Computed values

We ran r2SCAN on Ta2Ru3Ge (P4/mmm) and found that its total magnetic moment per atom is 0.00 μB/atom.